Calculated properties

Compound	Case	Functional	Remark	Nearest-neighbour Te–Cd distance, charge state +1 [Å]	Magnitude of the Te displacement from its lattice site for defect charge +1 [Å]
greenockite (CdS)	Te dopant on a S site	hybrid DFT (HSE06)	this charge state isn't settled	2.79	0.04